With RPBE//r2SCAN+rVV10, we obtain for the reaction H(g) + Cl* → HCl(g) (abstraction by a radical) at a surface Si atom on chlorine-covered silicon (111) surface (1.15 nm² surface cell) (remark: r2SCAN+rVV10 missed its lab check on barriers) an Ea (relative to the adsorbed state) of 0.20 eV, a TS energy vs. separated reactants of 0.25 eV, an Eb,rev referenced to the adsorbed products of 1.01 eV and an overall barrier height, largest energy difference between any state and a later, higher one, counting desorption of 0.25 eV.